Calculated properties

Q: What does rVV10 give for helium (He) [#225] (pressurized to 4 GPa)?
A: The modulus of rigidity (Hill average) is 6.51 GPa, the Young's modulus E in the Hill approximation is 17.44 GPa, the C11 is 22.27 GPa, the C12 is 15.83 GPa and the C44 is 10.40 GPa.

Task: estimate the PET-OMat-S (machine-learned potential) result for LaZr2Pd2 [#139].
Answer: modulus of rigidity (Hill average) 29.81 GPa, Young's modulus E in the Hill approximation 80.59 GPa, C11 138.2 GPa, C12 67.41 GPa, C13 67.88 GPa and C33 131.5 GPa

Task: estimate the SevenNet-0 (machine-learned potential) result for Fe4PtNi5 [#12].
Answer: modulus of rigidity (Hill average) 52.96 GPa, Young's modulus E in the Hill approximation 142.3 GPa, Poisson's ratio (Hill) 0.344, polycrystalline longitudinal elastic wave velocity vl 4.685 km s⁻¹, polycrystalline transverse sound velocity 2.285 km s⁻¹ and θD from elastic constants 337.1 K

Q: What does PET-OMat-S (machine-learned potential) give for Rb2LiAgBr2Cl2 [#25]?
A: The modulus of rigidity (Hill average) is 6.79 GPa, the Young's modulus E in the Hill approximation is 17.97 GPa, the Poisson's ratio (Hill) is 0.323, the polycrystalline longitudinal elastic wave velocity vl is 2.757 km s⁻¹, the polycrystalline transverse sound velocity is 1.410 km s⁻¹ and the θD from elastic constants is 149.1 K.

Task: estimate the r²SCAN+D3(BJ) result for LaHAt2 [#160] (lattice fixed to that of LaFAt2).
Answer: modulus of rigidity (Hill average) 11.14 GPa, Young's modulus E in the Hill approximation 27.14 GPa, C11 58.91 GPa, C12 13.86 GPa and C13 2.69 GPa

Q: What does PET-OMAD-S (machine-learned potential) give for HfSn2TiS8 [C2/m]?
A: The modulus of rigidity (Hill average) is 25.59 GPa, the Young's modulus E in the Hill approximation is 63.29 GPa, the Poisson's ratio (Hill) is 0.236, the polycrystalline longitudinal elastic wave velocity vl is 4.031 km s⁻¹, the polycrystalline transverse sound velocity is 2.369 km s⁻¹ and the θD from elastic constants is 279.6 K.

Task: estimate the PET-OMat-S (machine-learned potential) result for Ru5Ni2Si2Ge2 [#156].
Answer: modulus of rigidity (Hill average) 45.93 GPa, Young's modulus E in the Hill approximation 128.1 GPa, C11 313.0 GPa, C12 192.6 GPa, C13 124.0 GPa and C33 316.3 GPa

Q: What does PET-MAD-S 1.6 (machine-learned potential) give for SrMg2Au2Al2 [#166]?
A: The modulus of rigidity (Hill average) is 32.09 GPa, the Young's modulus E in the Hill approximation is 81.63 GPa, the C11 is 132.8 GPa, the C12 is 52.27 GPa, the C13 is 31.84 GPa and the C33 is 71.86 GPa.

Task: estimate the SevenNet-l3i5 (machine-learned potential) result for Co3Al4 [#139].
Answer: modulus of rigidity (Hill average) 43.54 GPa, Young's modulus E in the Hill approximation 120.4 GPa, C11 186.7 GPa, C12 181.7 GPa, C13 136.6 GPa and C33 259.9 GPa

Task: estimate the PBEsol result for Ti4C2TeSe [P-6m2] (on the lattice of Zr4C2TeSe).
Answer: modulus of rigidity (Hill average) 53.01 GPa, Young's modulus E in the Hill approximation 119.2 GPa, C11 157.8 GPa, C12 33.79 GPa, C13 4.67 GPa and C33 96.94 GPa

Q: What does r²SCAN give for CaTlO6I [#149] (lattice fixed to that of BaTlO6I)?
A: The modulus of rigidity (Hill average) is 7.11 GPa, the Young's modulus E in the Hill approximation is 20.08 GPa, the C11 is 92.55 GPa, the C12 is 89.33 GPa and the C13 is -0.48 GPa.

Task: estimate the PBEsol result for ordered Ba0.5Sr0.5TeO4 [#164].
Answer: modulus of rigidity (Hill average) 10.27 GPa, Young's modulus E in the Hill approximation 28.67 GPa, C11 64.36 GPa, C12 42.87 GPa and C13 32.20 GPa

Task: estimate the PET-OMat-S (machine-learned potential) result for FeIn3 [#136].
Answer: modulus of rigidity (Hill average) 39.80 GPa, Young's modulus E in the Hill approximation 101.7 GPa, C11 122.9 GPa, C12 51.41 GPa, C13 60.01 GPa and C33 99.40 GPa

Task: estimate the SevenNet-0 (machine-learned potential) result for Y3PdNiCuSi3 [P-6].
Answer: modulus of rigidity (Hill average) 18.64 GPa, Young's modulus E in the Hill approximation 52.60 GPa, C11 112.8 GPa, C12 86.59 GPa, C13 91.57 GPa and C33 127.3 GPa

Q: What does SevenNet-l3i5 (machine-learned potential) give for Gd3Pt2AuIn3 [#189] (lattice fixed to that of La3Pt2AuIn3)?
A: The modulus of rigidity (Hill average) is 15.27 GPa, the Young's modulus E in the Hill approximation is 42.14 GPa, the C11 is 83.81 GPa, the C12 is 57.85 GPa, the C13 is 47.50 GPa and the C33 is 63.71 GPa.

Task: estimate the SevenNet-0 (machine-learned potential) result for CuScTe2 [#122].
Answer: modulus of rigidity (Hill average) 9.43 GPa, Young's modulus E in the Hill approximation 26.52 GPa, C11 56.24 GPa, C12 44.59 GPa, C13 42.13 GPa and C33 53.64 GPa

Q: What does PET-MAD-S 1.6 (machine-learned potential) give for Sn3Cd2SeTe4 [#160]?
A: The modulus of rigidity (Hill average) is 18.91 GPa, the Young's modulus E in the Hill approximation is 49.72 GPa, the C11 is 68.86 GPa, the C12 is 33.36 GPa, the C13 is 32.89 GPa and the C33 is 65.75 GPa.

Q: What does MACE-MPA-0 (machine-learned potential) give for Mg3TaAu4 [#123] (lattice fixed to that of Mg3HfAu4)?
A: The modulus of rigidity (Hill average) is 24.34 GPa, the Young's modulus E in the Hill approximation is 65.76 GPa, the C11 is 78.56 GPa, the C12 is 69.73 GPa, the C13 is 67.36 GPa and the C33 is 102.2 GPa.

Q: What does PET-OMat-S (machine-learned potential) give for TaPd2Cu [#139]?
A: The modulus of rigidity (Hill average) is 76.06 GPa, the Young's modulus E in the Hill approximation is 204.0 GPa, the C11 is 257.8 GPa, the C12 is 204.6 GPa, the C13 is 168.7 GPa and the C33 is 326.9 GPa.

Q: What does PBEsol give for BeHg3S4 [P-43m]?
A: The modulus of rigidity (Hill average) is 22.89 GPa, the Young's modulus E in the Hill approximation is 61.73 GPa, the C11 is 86.23 GPa, the C12 is 58.74 GPa and the C44 is 32.21 GPa.

Q: What does PBEsol give for TlVN2 [#227]?
A: The modulus of rigidity (Hill average) is 23.04 GPa, the Young's modulus E in the Hill approximation is 64.87 GPa, the C11 is 134.9 GPa, the C12 is 108.5 GPa and the C44 is 33.40 GPa.

Task: estimate the PET-MAD-S 1.6 (machine-learned potential) result for Pd2Au5AgHg [P-1] (P-1 order with 100% unlike pairs).
Answer: modulus of rigidity (Hill average) 25.24 GPa, Young's modulus E in the Hill approximation 70.62 GPa, highest Γ-point phonon frequency of the simulation cell 157.2 cm-1, total energy with respect to the Cm-ordered phase -0.206 meV atom⁻¹, Poisson's ratio (Hill) 0.399 and polycrystalline longitudinal elastic wave velocity vl 3.070 km s⁻¹

Q: What does PET-OMat-S (machine-learned potential) give for V7Ir [#139]?
A: The modulus of rigidity (Hill average) is 66.38 GPa, the Young's modulus E in the Hill approximation is 179.6 GPa, the C11 is 285.7 GPa, the C12 is 186.0 GPa, the C13 is 139.6 GPa and the C33 is 328.7 GPa.

Task: estimate the PBEsol result for NiMoF6 [R-3].
Answer: modulus of rigidity (Hill average) 27.06 GPa, Young's modulus E in the Hill approximation 63.33 GPa, C11 56.69 GPa, C12 -0.27 GPa, C13 29.94 GPa and C33 90.11 GPa

Q: What does r²SCAN give for Ba2MgSe2F2 [P-4m2]?
A: The modulus of rigidity (Hill average) is 26.03 GPa, the Young's modulus E in the Hill approximation is 66.43 GPa, the C11 is 95.43 GPa, the C12 is 21.50 GPa and the C13 is 36.93 GPa.

Q: What does PET-OMat-S (machine-learned potential) give for MnFe8Pt2Ni [#25]?
A: The modulus of rigidity (Hill average) is 61.86 GPa, the Young's modulus E in the Hill approximation is 161.2 GPa, the Poisson's ratio (Hill) is 0.303, the polycrystalline longitudinal elastic wave velocity vl is 4.537 km s⁻¹, the polycrystalline transverse sound velocity is 2.411 km s⁻¹ and the θD from elastic constants is 346.9 K.

Q: What does PET-OMat-S (machine-learned potential) give for Sc3Fe2Co6Ni [#166]?
A: The modulus of rigidity (Hill average) is 49.64 GPa, the Young's modulus E in the Hill approximation is 131.8 GPa, the C11 is 199.2 GPa, the C12 is 102.0 GPa, the C13 is 81.16 GPa and the C33 is 223.6 GPa.

Task: estimate the MACE-MPA-0 (machine-learned potential) result for Ir10CuPd [#187].
Answer: modulus of rigidity (Hill average) 123.5 GPa, Young's modulus E in the Hill approximation 329.4 GPa, C11 596.0 GPa, C12 252.8 GPa, C13 211.8 GPa and C33 461.8 GPa

Q: What does SevenNet-0 (machine-learned potential) give for ordered InAs0.875Sb0.125 [#146]?
A: The modulus of rigidity (Hill average) is 15.42 GPa, the Young's modulus E in the Hill approximation is 41.52 GPa, the C11 is 63.16 GPa, the C12 is 33.53 GPa, the C13 is 36.71 GPa and the C33 is 66.05 GPa.

Q: What does PET-OMAD-S (machine-learned potential) give for ordered HgSnS0.5Te1.5 [#47]?
A: The modulus of rigidity (Hill average) is 20.21 GPa, the Young's modulus E in the Hill approximation is 53.50 GPa, the Poisson's ratio (Hill) is 0.324, the polycrystalline longitudinal elastic wave velocity vl is 3.095 km s⁻¹, the polycrystalline transverse sound velocity is 1.581 km s⁻¹ and the θD from elastic constants is 175.7 K.

Q: What does PET-MAD-S 1.6 (machine-learned potential) give for Nb4Ag3 [P6/mmm] (on the lattice of Nb4Cu3)?
A: The modulus of rigidity (Hill average) is 67.43 GPa, the Young's modulus E in the Hill approximation is 182.2 GPa, the C11 is 458.5 GPa, the C12 is 278.2 GPa, the C13 is 149.4 GPa and the C33 is 161.2 GPa.

Task: estimate the r²SCAN result for Ga2Si2S7 [C2/m].
Answer: modulus of rigidity (Hill average) 21.70 GPa, Young's modulus E in the Hill approximation 57.59 GPa, Poisson's ratio (Hill) 0.327, polycrystalline longitudinal elastic wave velocity vl 5.375 km s⁻¹ and polycrystalline transverse sound velocity 2.727 km s⁻¹